VZn3O5 (space group C2, No. 5)
functional: r²SCAN+U
remark: the magnetic order is undecided
magnetic moment: 0.11 Bohr magnetons per atom

K2Si2O5·10H2O (space group C2, No. 5)
functional: r²SCAN+rVV10
magnetic moment: 0.00 Bohr magnetons per atom

BiMg2Se3F (space group P-6m2)
functional: r²SCAN+rVV10
magnetic moment: 0.00 Bohr magnetons per atom

high cristobalite (SiO2)
functional: hybrid DFT (HSE06)
magnetic moment: 0.00 Bohr magnetons per atom

Ti6NiN7 (space group R-3, No. 148)
functional: DFT (r2SCAN)
magnetic moment: 0.00 Bohr magnetons per atom

Cu3AsP (space group P-3m1, No. 164)
functional: r²SCAN+rVV10
magnetic moment: 0.00 Bohr magnetons per atom

V3O7 (space group C2/c)
functional: r²SCAN+U
remark: the magnetic order is undecided
magnetic moment: 0.10 Bohr magnetons per atom

Fe2O2(OH)2·H2O (space group P21, No. 4)
functional: r²SCAN+U+rVV10
magnetic moment: 0.00 Bohr magnetons per atom